## bare Ru(0001) surface, S atom (bonded to H and C, and to 2 Ru of the surface) of intact adsorbed BuSH, surface concentration Γ = 0.99 nm⁻²
RPBE ΔSCF on r2SCAN+rVV10 geometries results
remark: not checked against measurements; at best metastable, as a reacted form is lower
core-level S 2p3/2 binding-energy shift (relative to S bonded to H and C in gaseous BuSH, after adding the adsorbate-free surface's work function): -0.16 eV

## hydroxylated m-HfO2(-111) with terminal and bridging OH coverages of 2.3 and 2.3 nm⁻², S atom (in C2H5S; bonded to C, and to 2 Hf of the surface) of the adsorbed product of the step OH* + EtSH → SEt* + H2O, surface concentration Γ = 0.76 nm⁻²
r2SCAN ΔSCF on r2SCAN+rVV10 geometries results
remark: not checked against measurements; the product may have lower forms
ΔE_B(S 2p3/2) relative to S bound to H and C in C₂H₅SH(g): -2.61 eV
initial-state part of the S 2p3/2 shift (relative to S bonded to H and C in gaseous EtSH): -0.38 eV
final-state (screening) part of the S 2p3/2 shift (relative to S bonded to H and C in gaseous EtSH): -2.23 eV

## amorphous SiO2 surface at a coverage of 4.1 OH per nm², S atom (in a molecule with no bond to the surface; bonded to 3 O and C) of intact adsorbed MeSO3H, surface concentration Γ = 0.69 nm⁻²
r2SCAN ΔSCF on r2SCAN+rVV10 geometries results
remark: not checked against measurements; one small patch, and a learned potential made the glass; the surface is metastable, as it has a lower form
E_B(S 2p3/2) − E_B(S 2p3/2, S bonded to 3 O and C in gas-phase MeSO3H): -0.56 eV
initial-state part of the S 2p3/2 shift (relative to S bonded to 3 O and C in gaseous MeSO3H): 0.36 eV
final-state (screening) part of the S 2p3/2 shift (relative to S bonded to 3 O and C in gaseous MeSO3H): -0.92 eV

## Ir(111), with a quarter layer of O in fcc hollows (2×2), S atom (bonded to 2 O, and to O of the surface) of intact adsorbed SO2, coverage 0.98 per nm²
RPBE ΔSCF on r2SCAN+rVV10 geometries results
remark: not checked against measurements; a bond of the surface opens
work-function-corrected S 2p3/2 binding energy shift vs. S with 2 bonded O neighbours in SO2 vapour (Φ of the adsorbate-free surface added): -3.47 eV

## bare Mo(110), S atom (in C4H9S; bonded to C, and to 3 Mo of the surface) of reacted BuSH (split into C4H9S (on Mo) and H (on Mo)), coverage 0.89 per nm²
r2SCAN ΔSCF on r2SCAN+rVV10 geometries results
remark: not checked against measurements; other products may be lower
core-level S 2p3/2 binding-energy shift (relative to S bonded to H and C in gaseous BuSH, after adding the adsorbate-free surface's work function): -1.70 eV
initial-state part of the S 2p3/2 shift (relative to S bonded to H and C in gaseous BuSH, after adding the adsorbate-free surface's work function): 1.88 eV
final-state (screening) part of the S 2p3/2 shift (relative to S bonded to H and C in gaseous BuSH, after adding the adsorbate-free surface's work function): -3.58 eV

## pristine RuAl(110), S atom (bonded to H and C, and to 2 Ru of the surface) of intact adsorbed EtSH, surface concentration Γ = 1.00 nm⁻²
RPBE ΔSCF on r2SCAN+rVV10 geometries results
remark: not checked against measurements; at best metastable, as a reacted form is lower
core-level S 2p3/2 binding-energy shift (relative to S bonded to H and C in gaseous EtSH, after adding the adsorbate-free surface's work function): -0.49 eV